Relaxed structures from a DFT study of Cd on Ga's site at the As core of the 30° Shockley partial in GaAs (F-43m)

They can include metastable forms and reference structures, such as a clean host or a free molecule. Learned potentials proposed many of the starting structures, and made any amorphous part.

The defect in the dipole's cell (As288CdGa287, charge -1), relaxed in r2SCAN:
576
Lattice="21.4436 -19.6645 0.9696 20.3312 19.6645 -0.8532 0 0 16.0337" pbc="T T T"
As 12.493 9.408 -0.357
Ga 28.723 10.226 -0.288
As 17.195 6.134 -0.183
As 24.151 6.122 -0.152
Ga 19.514 6.941 -0.151
Ga 26.457 6.937 -0.206
As 19.487 9.392 -0.163
As 26.427 9.387 -0.211
Ga 14.827 10.216 -0.231
Ga 21.802 10.203 -0.158
As 14.854 12.677 -0.204
Ga 24.108 13.468 -0.151
As 21.912 2.853 -0.072
Ga 17.258 3.683 -0.119
Ga 24.216 3.671 -0.098
As 21.8 12.654 -0.123
Ga 17.186 13.488 -0.131
As 24.127 15.911 -0.079
Ga 15.236 0.416 0.032
Ga 22.023 0.401 0.044
As 17.251 15.943 -0.045
Ga 19.584 16.777 -0.018
As 13.006 -0.457 0.103
Ga 26.858 -2.856 0.238
Ga 12.986 -2.918 0.269
As 29.293 -6.93 0.403
Ga 10.735 -6.323 0.449
As 10.767 -3.925 0.444
As 31.641 -3.582 0.395
Ga 31.622 -6.063 0.496
As 8.392 -7.008 0.595
Ga 6.086 -2.919 0.681
As 6.121 -0.496 0.789
Ga 33.998 -2.806 0.862
Ga 3.925 0.413 0.945
As 41.221 -0.425 1.104
Ga 38.935 0.41 1.164
As 4.251 2.865 1.223
As 34.16 -0.364 1.281
Ga 6.616 3.699 1.325
As 6.638 6.163 1.374
Ga 34.49 3.746 1.506
As 34.529 6.188 1.535
Ga 8.985 6.941 1.564
Ga 11.329 10.263 1.619
As 9.646 -0.643 1.66
As 11.422 2.8 1.7
As 32.19 2.994 1.675
As 13.69 6.134 1.725
Ga 29.91 6.996 1.67
As 29.893 9.433 1.691
Ga 13.728 3.673 1.797
Ga 27.678 3.679 1.85
As 27.622 6.135 1.789
Ga 16.015 6.947 1.805
As 16.001 9.404 1.786
As 22.963 9.39 1.842
Ga 18.325 10.215 1.838
Ga 25.274 10.208 1.803
As 25.269 12.657 1.833
As 18.431 2.858 1.91
As 25.381 2.857 1.91
Ga 20.743 3.672 1.92
As 20.68 6.125 1.862
Ga 22.992 6.939 1.853
As 18.34 12.671 1.876
Ga 20.66 13.489 1.893
As 23.217 -0.418 2.047
As 30.04 -0.407 1.954
Ga 11.788 0.366 2.032
Ga 25.517 0.404 2.009
As 20.713 15.944 1.978
Ga 23.033 16.778 1.959
As 16.277 -0.413 2.106
Ga 18.573 0.409 2.067
As 18.734 -16.79 2.212
Ga 21.05 -15.962 2.184
As 21.042 -3.685 2.188
Ga 16.404 -2.866 2.209
Ga 23.353 -2.869 2.192
As 21.112 -13.505 2.257
Ga 16.502 -12.67 2.313
Ga 23.435 -12.689 2.271
As 16.504 -10.22 2.332
As 23.453 -10.229 2.294
Ga 18.813 -9.406 2.291
Ga 25.776 -9.409 2.339
As 18.789 -6.953 2.27
As 25.766 -6.952 2.309
Ga 14.153 -6.155 2.343
Ga 21.101 -6.138 2.257
As 14.113 -3.702 2.295
As 28.05 -3.675 2.285
Ga 30.371 -2.819 2.322
Ga 28.092 -6.131 2.38
Ga 9.572 -2.993 2.357
Ga 32.168 0.654 2.377
As 30.451 -10.247 2.487
Ga 11.878 -9.441 2.462
As 11.861 -7.001 2.486
As 32.793 -6.926 2.536
Ga 7.237 -6.165 2.612
As 7.248 -3.723 2.663
Ga 35.136 -6.145 2.758
As 35.19 -3.688 2.844
Cd 7.515 0.446 2.792
Ga 37.547 -2.888 2.939
As 2.85 -0.423 2.978
Ga 0.566 0.413 3.036
As 37.788 -0.435 3.149
Ga 35.507 0.367 3.245
As 7.827 2.963 3.343
As 35.619 2.855 3.46
Ga 10.17 3.646 3.614
As 10.19 6.121 3.601
Ga 33.382 6.988 3.559
Ga 31.084 3.846 3.689
As 31.052 6.26 3.677
Ga 12.506 6.961 3.702
As 12.504 9.43 3.652
Ga 28.738 10.229 3.713
As 14.921 2.857 3.845
As 28.841 2.862 3.841
As 17.188 6.126 3.827
Ga 26.465 6.95 3.799
As 19.488 9.393 3.845
As 26.433 9.4 3.796
Ga 14.833 10.234 3.778
As 14.851 12.694 3.808
As 21.916 2.855 3.933
Ga 17.246 3.671 3.893
Ga 24.218 3.672 3.908
As 24.159 6.126 3.854
Ga 19.509 6.939 3.858
Ga 21.805 10.209 3.85
As 21.814 12.663 3.885
Ga 17.182 13.495 3.883
Ga 24.127 13.484 3.855
As 24.173 15.935 3.933
Ga 22.059 0.404 4.041
Ga 28.911 0.382 3.979
As 17.236 15.949 3.976
Ga 19.565 16.778 3.996
As 19.766 -0.417 4.061
As 26.626 -0.42 4.057
Ga 15.048 0.412 4.08
As 22.194 -16.787 4.18
Ga 17.582 -15.966 4.233
Ga 24.531 -15.966 4.194
As 17.576 -3.689 4.21
As 24.529 -3.689 4.22
Ga 19.876 -2.869 4.182
As 12.728 -0.434 4.181
As 17.644 -13.506 4.299
As 24.593 -13.504 4.277
Ga 19.956 -12.686 4.268
Ga 26.923 -12.678 4.344
As 19.968 -10.228 4.292
Ga 15.351 -9.412 4.347
Ga 22.285 -9.412 4.293
As 15.327 -6.964 4.332
As 22.266 -6.956 4.271
Ga 17.63 -6.141 4.275
Ga 24.585 -6.142 4.297
Ga 12.932 -2.882 4.288
Ga 26.847 -2.863 4.254
As 13.052 -10.243 4.433
As 26.951 -10.214 4.359
As 29.298 -6.926 4.411
As 31.658 -3.579 4.4
Ga 29.286 -9.4 4.465
Ga 10.668 -6.133 4.475
Ga 31.629 -6.061 4.502
As 10.628 -3.656 4.472
As 8.383 -6.99 4.595
Ga 6.152 -2.889 4.747
Ga 34.04 -2.843 4.855
As 6.336 -0.456 4.931
Ga 32.254 0.649 4.86
Ga 4.07 0.407 4.985
As 41.156 -0.422 5.131
Ga 38.869 0.414 5.203
As 4.261 2.876 5.22
As 34.378 -0.43 5.275
Ga 6.605 3.733 5.296
As 6.639 6.184 5.402
Ga 34.513 3.751 5.484
As 34.538 6.19 5.541
As 32.229 2.974 5.637
Ga 8.989 6.945 5.566
Ga 11.329 10.266 5.629
As 11.38 2.801 5.714
As 13.678 6.12 5.736
Ga 29.904 7.005 5.707
As 29.891 9.441 5.708
Ga 13.715 3.653 5.817
Ga 27.67 3.684 5.827
As 27.618 6.139 5.797
Ga 16.008 6.939 5.816
As 15.998 9.398 5.792
Ga 18.325 10.21 5.846
Ga 25.27 10.198 5.813
As 25.259 12.645 5.848
As 30.241 -0.349 5.948
As 18.436 2.858 5.914
As 25.374 2.857 5.919
Ga 20.746 3.672 5.926
As 20.681 6.124 5.868
Ga 22.993 6.936 5.857
As 22.96 9.387 5.85
As 18.342 12.665 5.881
Ga 20.663 13.487 5.898
Ga 18.59 0.408 6.037
Ga 25.481 0.403 6.047
As 20.714 15.942 5.979
Ga 23.03 16.783 5.953
As 16.3 -0.42 6.051
As 23.191 -0.421 6.073
As 18.72 -16.787 6.224
Ga 21.039 -15.959 6.192
As 21.039 -3.687 6.201
Ga 16.407 -2.872 6.201
Ga 23.349 -2.871 6.204
As 21.108 -13.502 6.265
Ga 16.508 -12.668 6.318
Ga 23.43 -12.68 6.278
As 16.507 -10.219 6.343
As 23.453 -10.222 6.302
Ga 18.815 -9.406 6.302
As 18.789 -6.953 6.283
As 25.774 -6.942 6.318
Ga 14.16 -6.161 6.337
Ga 21.1 -6.14 6.269
As 14.117 -3.71 6.271
As 28.073 -3.655 6.29
Ga 30.4 -2.781 6.32
Ga 11.605 0.392 6.252
Ga 11.878 -9.443 6.434
Ga 25.778 -9.401 6.351
As 11.865 -7.003 6.423
Ga 28.103 -6.116 6.387
As 30.452 -10.243 6.498
As 32.79 -6.923 6.549
Ga 7.234 -6.22 6.633
Ga 9.518 -3 6.605
As 7.227 -3.788 6.717
Ga 35.131 -6.142 6.779
As 35.174 -3.684 6.881
As 2.833 -0.415 6.943
Ga 37.526 -2.876 6.96
Ga 0.559 0.422 7.013
Ga 7.299 0.421 6.989
As 37.705 -0.417 7.203
As 9.493 -0.606 7.25
Ga 35.411 0.443 7.335
As 7.746 2.849 7.314
As 35.602 2.9 7.481
Ga 10.136 3.599 7.637
As 10.152 6.084 7.612
Ga 33.375 6.991 7.563
Ga 31.086 3.726 7.673
As 31.072 6.178 7.673
Ga 12.484 6.934 7.71
As 12.492 9.41 7.659
Ga 28.727 10.217 7.728
As 28.813 2.885 7.838
As 17.195 6.134 7.834
Ga 26.458 6.936 7.81
As 26.428 9.385 7.806
Ga 14.827 10.216 7.785
As 14.854 12.677 7.813
Ga 28.998 0.441 7.912
As 14.946 2.854 7.851
As 21.912 2.852 7.944
Ga 17.257 3.682 7.898
Ga 24.216 3.671 7.918
As 24.151 6.122 7.864
Ga 19.515 6.942 7.866
As 19.489 9.395 7.854
Ga 21.806 10.208 7.859
As 21.806 12.662 7.895
Ga 17.186 13.488 7.887
Ga 24.118 13.479 7.865
As 24.137 15.931 7.943
As 26.698 -0.408 8.032
As 17.247 15.943 7.974
Ga 19.578 16.777 8.002
As 12.959 -0.455 8.137
As 19.724 -0.416 8.076
Ga 15.206 0.413 8.059
Ga 22.024 0.4 8.059
As 22.193 -16.782 8.182
Ga 17.582 -15.961 8.249
Ga 24.529 -15.956 8.188
As 17.561 -3.687 8.219
As 24.539 -3.682 8.226
Ga 19.865 -2.867 8.19
As 17.643 -13.503 8.31
As 24.589 -13.497 8.282
Ga 19.955 -12.685 8.278
As 19.972 -10.228 8.301
Ga 22.288 -9.41 8.304
As 15.315 -6.962 8.342
As 22.272 -6.954 8.279
Ga 17.62 -6.14 8.284
Ga 24.591 -6.136 8.305
Ga 12.984 -2.917 8.29
Ga 26.859 -2.856 8.255
Ga 26.918 -12.669 8.361
As 13.032 -10.225 8.437
As 26.947 -10.21 8.374
Ga 15.341 -9.414 8.355
As 29.293 -6.928 8.423
As 31.64 -3.581 8.413
Ga 29.284 -9.401 8.475
Ga 10.732 -6.306 8.474
Ga 31.622 -6.062 8.515
As 10.755 -3.896 8.471
As 8.397 -7.017 8.609
Ga 6.104 -2.905 8.737
Ga 33.997 -2.805 8.879
As 6.13 -0.434 8.927
Ga 3.893 0.438 9
As 41.205 -0.424 9.131
Ga 38.923 0.412 9.186
As 4.22 2.883 9.234
As 34.157 -0.364 9.295
Ga 6.585 3.684 9.308
As 6.635 6.147 9.403
Ga 34.49 3.744 9.522
As 34.529 6.185 9.549
Ga 8.98 6.93 9.582
Ga 11.326 10.255 9.638
As 11.423 2.807 9.703
As 32.189 2.994 9.691
As 13.686 6.13 9.74
Ga 29.912 6.989 9.686
As 29.897 9.425 9.705
As 9.577 -0.625 9.777
Ga 13.738 3.672 9.815
As 27.623 6.132 9.805
Ga 16.014 6.945 9.823
As 15.999 9.402 9.803
Ga 25.273 10.201 9.819
As 18.432 2.857 9.925
As 25.381 2.856 9.926
Ga 20.744 3.671 9.936
Ga 27.679 3.677 9.866
As 20.679 6.124 9.879
Ga 22.992 6.937 9.869
As 22.962 9.388 9.859
Ga 18.325 10.213 9.856
As 18.339 12.669 9.893
As 25.265 12.65 9.85
Ga 20.66 13.488 9.911
As 30.038 -0.407 9.971
Ga 25.519 0.404 10.024
As 20.708 15.943 9.996
Ga 23.027 16.775 9.978
As 16.278 -0.417 10.116
As 23.219 -0.418 10.061
Ga 11.762 0.39 10.078
Ga 18.574 0.408 10.079
As 18.729 -16.789 10.231
Ga 21.044 -15.959 10.201
As 21.043 -3.686 10.203
Ga 16.409 -2.87 10.223
Ga 23.354 -2.868 10.208
As 21.108 -13.503 10.275
Ga 16.502 -12.672 10.328
Ga 23.429 -12.686 10.29
As 16.505 -10.222 10.347
As 23.45 -10.227 10.314
Ga 18.814 -9.408 10.307
As 18.791 -6.955 10.286
As 25.764 -6.949 10.331
Ga 21.102 -6.139 10.273
As 14.119 -3.708 10.307
As 28.049 -3.675 10.304
Ga 30.37 -2.819 10.339
Ga 25.772 -9.404 10.364
Ga 14.159 -6.161 10.357
Ga 28.091 -6.13 10.4
Ga 9.558 -3.017 10.408
Ga 32.166 0.654 10.393
As 30.447 -10.256 10.507
Ga 11.881 -9.448 10.474
As 11.868 -7.008 10.495
As 32.79 -6.933 10.555
Ga 7.239 -6.208 10.627
As 7.254 -3.767 10.682
Ga 35.132 -6.15 10.776
Ga 7.492 0.407 10.786
As 35.185 -3.692 10.861
Ga 37.54 -2.891 10.956
As 2.823 -0.426 11.007
Ga 0.541 0.418 11.064
As 37.774 -0.437 11.167
Ga 35.497 0.366 11.263
As 7.796 2.823 11.303
As 35.615 2.855 11.478
Ga 10.171 3.58 11.637
As 10.162 6.069 11.619
Ga 33.383 6.983 11.574
Ga 31.084 3.845 11.706
As 31.052 6.258 11.695
Ga 12.489 6.929 11.72
As 12.492 9.405 11.669
Ga 28.742 10.212 11.729
As 17.188 6.125 11.843
Ga 26.465 6.946 11.815
As 26.434 9.395 11.812
Ga 14.823 10.22 11.795
As 14.844 12.682 11.824
As 14.927 2.853 11.861
As 21.917 2.854 11.949
As 28.84 2.861 11.858
Ga 17.251 3.671 11.91
Ga 24.219 3.671 11.925
As 24.159 6.124 11.87
Ga 19.51 6.939 11.875
As 19.489 9.393 11.861
Ga 21.807 10.21 11.867
As 21.817 12.666 11.902
Ga 17.176 13.487 11.9
Ga 24.133 13.486 11.874
As 24.183 15.943 11.948
Ga 28.91 0.381 11.996
As 17.228 15.942 11.992
Ga 19.557 16.773 12.014
As 19.772 -0.418 12.071
As 26.624 -0.419 12.074
Ga 15.062 0.407 12.091
Ga 22.063 0.404 12.055
As 22.185 -16.784 12.2
Ga 24.52 -15.96 12.219
As 17.58 -3.692 12.225
As 24.527 -3.686 12.238
Ga 19.879 -2.869 12.197
As 12.745 -0.442 12.192
Ga 17.578 -15.965 12.252
As 17.641 -13.506 12.317
As 24.586 -13.501 12.298
Ga 19.952 -12.685 12.287
As 19.966 -10.227 12.311
Ga 22.282 -9.411 12.313
As 15.331 -6.968 12.347
As 22.264 -6.956 12.289
Ga 17.633 -6.144 12.291
Ga 24.582 -6.138 12.316
Ga 12.944 -2.892 12.301
Ga 26.846 -2.863 12.272
Ga 26.92 -12.689 12.368
As 13.055 -10.249 12.445
As 26.949 -10.224 12.379
Ga 15.353 -9.416 12.363
As 29.296 -6.932 12.43
As 31.656 -3.582 12.418
Ga 29.283 -9.407 12.485
Ga 10.678 -6.158 12.487
Ga 31.626 -6.065 12.52
As 10.647 -3.685 12.49
As 8.391 -7.01 12.61
Ga 6.176 -2.91 12.736
As 6.42 -0.449 12.835
Ga 34.036 -2.845 12.873
Ga 32.251 0.649 12.878
Ga 4.092 0.404 12.969
As 41.132 -0.426 13.147
Ga 38.852 0.415 13.22
As 4.256 2.864 13.236
As 34.373 -0.432 13.295
Ga 6.61 3.662 13.319
As 6.648 6.131 13.401
Ga 34.511 3.751 13.503
As 34.537 6.191 13.56
Ga 8.987 6.925 13.587
Ga 11.325 10.256 13.646
As 11.388 2.781 13.737
As 32.227 2.974 13.655
Ga 29.904 7.003 13.726
As 29.891 9.438 13.73
Ga 13.72 3.647 13.833
Ga 27.669 3.683 13.845
As 13.675 6.113 13.755
As 27.617 6.138 13.815
Ga 16.005 6.935 13.831
As 15.995 9.394 13.809
Ga 25.27 10.195 13.828
As 18.439 2.858 13.931
As 25.374 2.856 13.936
Ga 20.748 3.672 13.943
As 20.681 6.123 13.885
Ga 22.993 6.934 13.874
As 22.96 9.385 13.867
Ga 18.322 10.207 13.863
As 25.259 12.64 13.865
As 18.34 12.663 13.896
Ga 20.661 13.485 13.914
As 30.239 -0.35 13.965
Ga 18.603 0.408 14.048
As 20.713 15.939 13.99
Ga 23.03 16.779 13.97
As 16.319 -0.422 14.058
As 23.19 -0.42 14.091
Ga 25.48 0.404 14.064
As 18.716 -16.787 14.242
Ga 21.037 -15.958 14.215
As 21.038 -3.686 14.22
Ga 16.413 -2.874 14.216
Ga 23.348 -2.87 14.222
As 21.104 -13.501 14.284
Ga 16.506 -12.668 14.337
Ga 23.426 -12.682 14.301
As 23.451 -10.223 14.321
Ga 18.814 -9.405 14.32
As 18.787 -6.953 14.302
As 25.773 -6.942 14.334
Ga 21.098 -6.139 14.287
As 14.124 -3.715 14.287
As 28.072 -3.656 14.307
Ga 30.399 -2.782 14.337
Ga 11.637 0.37 14.259
As 16.505 -10.218 14.362
Ga 11.881 -9.456 14.448
Ga 25.776 -9.401 14.366
As 11.873 -7.02 14.436
Ga 14.164 -6.166 14.352
Ga 28.102 -6.117 14.404
As 30.449 -10.26 14.513
As 32.787 -6.932 14.565
Ga 7.236 -6.23 14.639
Ga 9.535 -3.033 14.609
As 7.236 -3.803 14.715
Ga 35.128 -6.147 14.796
As 35.172 -3.688 14.897
As 2.839 -0.419 14.928
Ga 37.524 -2.878 14.977
Ga 0.564 0.419 15.005
Ga 7.353 0.398 14.965
As 9.545 -0.643 15.208
As 37.701 -0.419 15.224
As 7.762 2.828 15.346
Ga 35.408 0.443 15.353
As 35.601 2.901 15.499
As 10.154 6.075 15.632
Ga 33.374 6.992 15.583
Ga 10.149 3.586 15.666
Ga 31.085 3.727 15.692
As 31.071 6.179 15.694
Ga 12.484 6.932 15.73
Ga 28.997 0.442 15.93
As 14.949 2.855 15.869
As 28.812 2.886 15.856
As 19.724 -0.415 16.095
As 26.697 -0.408 16.05
As 22.2 -16.786 16.198
Ga 24.541 -15.969 16.226
As 17.56 -3.685 16.239
As 24.539 -3.681 16.243
Ga 19.863 -2.866 16.209
Ga 17.581 -15.96 16.268
As 17.642 -13.502 16.329
As 24.594 -13.507 16.296
Ga 19.954 -12.684 16.298
As 19.971 -10.227 16.32
Ga 22.287 -9.41 16.321
As 22.271 -6.954 16.297
Ga 17.618 -6.139 16.303
Ga 24.59 -6.136 16.322
Ga 26.924 -12.685 16.363
As 26.95 -10.221 16.378
Ga 15.339 -9.412 16.374
As 15.313 -6.96 16.362
As 13.03 -10.224 16.459
Ga 29.284 -9.405 16.488
